Task: estimate the band alignment (HSE06, as a correction to r2SCAN+rVV10) result for an AlSiSe(0001) slab (R-3m, rhombohedral) (against: TiO2).
Answer: HSE06 electron injection barrier from rutile TiO2 at the most stable facet 1.45 eV, HSE06 valence band offset E_v(rutile TiO2) − E_v(material) -3.07 eV and HSE06 minimum band offset relative to rutile TiO2 -3.07 eV

Task: estimate the band alignment (HSE06, as a correction to r2SCAN+rVV10) result for a molybdenum(IV) telluride(0001) slab (P63/mmc, hexagonal) (against: TiO2).
Answer: HSE06 electron injection barrier from rutile TiO2 at the most stable facet 1.12 eV, HSE06 valence band offset E_v(rutile TiO2) − E_v(material) -3.40 eV and HSE06 minimum band offset relative to rutile TiO2 -3.40 eV

Q: What does band alignment (HSE06, as a correction to r2SCAN+rVV10) give for the (01-12) surface of Rb3Rh2I9 (R-3c) (remark: about 0.7 eV more on a face of like energy)?
A: The HSE06 electron injection barrier from rutile TiO2 at the most stable facet is 0.59 eV.

Task: estimate the band alignment (HSE06, as a correction to r2SCAN+rVV10) result for the (11-1) surface of Cu2Ga2Te3Se (C2) (against: TiO2).
Answer: HSE06 electron injection barrier from rutile TiO2 at the most stable facet 1.01 eV, HSE06 valence band offset E_v(rutile TiO2) − E_v(material) -3.07 eV and HSE06 minimum band offset relative to rutile TiO2 -3.07 eV

Task: estimate the band alignment (HSE06, as a correction to r2SCAN+rVV10) result for a Ga2CdSiAs4(110) slab (I-42m, tetragonal) (against: TiO2).
Answer: HSE06 electron injection barrier from rutile TiO2 at the most stable facet 0.83 eV, HSE06 valence band offset E_v(rutile TiO2) − E_v(material) -2.96 eV and HSE06 minimum band offset relative to rutile TiO2 -2.96 eV

Task: estimate the band alignment (HSE06, as a correction to r2SCAN+rVV10) result for an AlGaGe2Se2(0001) slab (R3m, rhombohedral) (against: TiO2) (remark: from the mean of two unlike faces).
Answer: HSE06 electron injection barrier from rutile TiO2 at the most stable facet 1.18 eV, HSE06 valence band offset E_v(rutile TiO2) − E_v(material) -3.28 eV and HSE06 minimum band offset relative to rutile TiO2 -3.28 eV

Task: estimate the band alignment (HSE06, as a correction to r2SCAN+rVV10) result for an YLaS4(100) slab (P21, monoclinic) (against: TiO2).
Answer: HSE06 electron injection barrier from rutile TiO2 at the most stable facet 0.04 eV, HSE06 valence band offset E_v(rutile TiO2) − E_v(material) -2.38 eV and HSE06 minimum band offset relative to rutile TiO2 -2.38 eV

Q: What does band alignment (HSE06, as a correction to r2SCAN+rVV10) give for a TaAg3Te4(100) slab (P-43m, cubic) (against: TiO2)?
A: The HSE06 electron injection barrier from rutile TiO2 at the most stable facet is 2.17 eV, the HSE06 valence band offset E_v(rutile TiO2) − E_v(material) is -3.66 eV and the HSE06 minimum band offset relative to rutile TiO2 is -3.66 eV.

Task: estimate the band alignment (HSE06, as a correction to r2SCAN+rVV10) result for a rubidium germanium tribromide(11-20) slab (R3c, rhombohedral) (against: TiO2) (remark: a learned potential puts a cut that couldn't be used 0.07 J/m² lower).
Answer: HSE06 electron injection barrier from rutile TiO2 at the most stable facet 1.46 eV, HSE06 valence band offset E_v(rutile TiO2) − E_v(material) -3.31 eV and HSE06 minimum band offset relative to rutile TiO2 -3.31 eV

Q: What does band alignment (HSE06, as a correction to r2SCAN+rVV10) give for the (010) surface of RbSnBr3 (Pnma) (against: TiO2)?
A: The HSE06 electron injection barrier from rutile TiO2 at the most stable facet is 1.94 eV, the HSE06 valence band offset E_v(rutile TiO2) − E_v(material) is -3.77 eV and the HSE06 minimum band offset relative to rutile TiO2 is -3.77 eV.

Q: What does band alignment (HSE06, as a correction to r2SCAN+rVV10) give for a sulvanite-type copper vanadium telluride(100) slab (P-43m, cubic) (against: TiO2)?
A: The HSE06 electron injection barrier from rutile TiO2 at the most stable facet is 1.42 eV, the HSE06 valence band offset E_v(rutile TiO2) − E_v(material) is -3.71 eV and the HSE06 minimum band offset relative to rutile TiO2 is -3.71 eV.